Simulation summary

At the HSE level, an As vacancy near the interface of Al2O3 on In-terminated InAs(001) (8.2 Å into the InAs from interface 2, the lower cation-terminated (001) face of InAs against Al2O3, at a site bonded to 4 In) (remark: one site in one model; one charge is only metastable; this method missed its lab check) shows an ε$_{vert}$(+1→0) − E$_{VBM}$(InAs) of 1.08 eV, an ionic relaxation energy in charge state 0 after a vertical transition from charge state +1 of 0.34 eV, an ε$_{vert}$(0→+1) − E$_{VBM}$(InAs) of 0.34 eV, an ionic relaxation energy in charge state +1 after a vertical transition from charge state 0 of 0.40 eV and a mass-weighted atomic displacement on charge capture or emission, ΔQ (+1/0) of 9.0 amu^½ Å.